First-principles data

At the DFT-r2SCAN level, an In atom (with a share of the trapped electrons; neighbours O at 2.09, 2.29, 2.37 and 2.52 Å; nearest metal Zn at 2.97 Å; 1.81 Å from the defect) at an O vacancy (charge 0; the missing O was bonded to 2 In, 1 Ga and 1 Zn; nearest metals Zn at 1.8 Å, In at 1.8 Å, Ga at 2.3 Å, In at 2.6 Å and Zn at 3.3 Å) in amorphous In-Ga-Zn oxide (In:Ga:Zn = 1:3:6) (remark: not checked against measurements; a learned potential made the glass; it may ionize in a larger cell; with the core hole its sign may differ) shows an initial-state indium 1s core-electron binding energy minus its mean value in the film without defects of 0.10 eV and an initial-state indium 1s core-electron binding energy minus that of the same atom without the defect of -0.34 eV.

At the B2GP-PLYP-D3(BJ)//ωB97X-D3(BJ) level, gaseous Cr(CO)6 (name: hexacarbonylchromium) (remark: this method's mean absolute error is over its lab check's limit; the double hybrid and the other functionals disagree) shows an adiabatic ionization energy of 9.23 eV.

According to HSE06 on r²SCAN+rVV10 geometries, an unsupported 8-cation-layer (101) slab cleaved from ferroelectric o-Hf0.5Zr0.5O2 (Pca21) (polar axis c, Hf and Zr in alternate planes, in-plane lattice relaxed, with areas as cut, with 1 × (OH⁻ added on the positive face and H⁺ added on the negative face) per 37 Å² cell) (remark: not checked against measurements; sensitive to the arrangement of H) has an E_vac(P+ face) − E_vac(P− face) of 0.01 eV.

According to HSE06 on r²SCAN geometries, an O atom (of a hydroxyl; neighbours In at 2.25 Å (which has 6 O), In at 2.37 Å (6 O); H at 0.968 Å; 0.97 Å from the defect) at interstitial H (charge -1; as a hydroxyl; nearest metals In at 2.7 Å, In at 2.7 Å, In at 3.0 Å, In at 3.3 Å and In at 3.5 Å) in amorphous In-Ga-Zn-O (In:Ga:Zn = 3:1:1) (remark: such values missed their lab check; a learned potential made the glass; it may ionize in a larger cell; metals trap two of the electrons, and in HSE06 such forms are almost never as stable as charge +1; the sign means little, as η is near 1) has a ¹⁷O quadrupole coupling C_Q (eQV_zz/h) of 7.42 MHz and an asymmetry parameter of the nuclear quadrupole interaction of 0.74.

According to scalar-relativistic PBE0, an isolated Se⁰–Tl⁰ atom pair (lowest electronic state found, relative to the separate atoms) (remark: not checked against measurements; lacks spin-orbit coupling, which matters here) has a pair potential V(r) at r = 1.8 Å of 4.174 eV, a pair potential V(r) at r = 2 Å of -0.338 eV and a pair potential V(r) at r = 2.2 Å of -2.105 eV.

At the CCSD(T)//ωB97X-D3(BJ) level, the gas-phase electron-impact dissociative ionization GaCl2(OH2) + e⁻ → H2O⁺ + GaCl2 + 2e⁻ (remark: not checked against measurements) shows a thermochemical reaction threshold ΔE(0 K) of 13.12 eV.

At the rev-vdW-DF2 level, a monoclinic CuAl(201) slab (C2/m, no. 12) (outer planes as cut: AlCu/Al/Cu2/Cu at depths of 0.0/0.1/0.7/0.8 Å, axes: 12.1 × 4.1 × 6.9 Å) (remark: not checked against measurements) shows a work function Φ of 4.48 eV.

At the detailed balance with unit sticking on rev-vdW-DF2 level, SiCl3CH3 adsorbed on Si-terminated ZrSi2(021) (axes c < a < b) (remark: this method missed its lab check on binding energies) shows a log10 k_des(200 °C) in s⁻¹ of 12.4, a log10 k_des(300 °C) in s⁻¹ of 12.9 and a log10 k_des(400 °C) in s⁻¹ of 13.3.

According to PBE0-D3(BJ)//ωB97X-D3(BJ), the gas-phase dissociative ionization e⁻ + Sc(vinyl)Cl2 → Sc(vinyl)Cl⁺ + Cl + 2 e⁻ (remark: not checked against measurements) has a thermochemical reaction threshold ΔE(0 K) of 11.52 eV.

At the r²SCAN+rVV10 level, GaMe3 adsorbed on amorphous HfO2 with 6.7 F per nm² (coverage 0.84 per nm², intact) (remark: one small patch, and a learned potential made the glass; the surface is metastable, as it has a lower form) shows a surface deformation energy of 0.26 eV, an E(adsorbate in adsorbed geometry) − E(relaxed free adsorbate) of 0.43 eV, an interaction energy between the distorted adsorbate and distorted surface of -1.96 eV and an Ec^nl contribution to E_ads of -0.52 eV.

At the ωB97M-V//ωB97X-D3(BJ) level, the reaction W(CO)2(NH3)(g) + e⁻ → W(CO)2⁻(g) + NH3⁺(g) + e⁻ (remark: not checked against measurements; spin-contaminated) shows a thermochemical reaction threshold ΔE(0 K) of 10.05 eV.

According to DD-PBE0, N on O's site in amorphous Ga-Zn oxide (Ga:Zn = 1:5) (at an O site originally bonded to Zn at 1.93 Å, Zn at 1.95 Å, Zn at 1.95 Å, Zn at 2.02 Å) (remark: a learned potential made the glass; not checked against measurements, and a related check on crystals missed; a single hole may be bound too weakly; one site in one model) has an effective electron correlation energy (U) of 0.35 eV.